First-principles data

Ta3NbV2N3 (P1, #1) / rev-vdW-DF2 / volume 12.5 Å^3/atom
Pd2GaS3 (Cm, #8) / DFT-r2SCAN / volume 19.3 Å^3/atom
Mg3PdGa (Pmmn, #59) / DFT-PBEsol / volume 18.7 Å^3/atom
WPt2 (P6/mmm, #191) / DFT-PBEsol / volume 15.2 Å^3/atom
CoTeO3 (Pnma, #62) / DFT-PBEsol (remark: not the ground state) / volume 11.5 Å^3/atom
Mn2Co8AlIn5 (P2/m, #10) / DFT-r2SCAN / volume 13.8 Å^3/atom
MnNi4 (C2/m, #12) / MEAM (force field) / volume 11.2 Å^3/atom
GeSb2SeTe3 (Pm, #6) / r2SCAN+rVV10 / volume 29.9 Å^3/atom